According to r2SCAN meta-GGA, Sr₂ZrO₄ (space group Pbam, #55) has a lowest zone-center optical phonon frequency (negative if imaginary) of 77.72 cm-1, a mean phonon thermal conductivity κ_ph at a temperature of 300 K of 6.579 W m⁻¹ K⁻¹ and an isotropic average of the lattice thermal conductivity tensor at 300 K in the absence of isotopic disorder of 6.607 W m⁻¹ K⁻¹.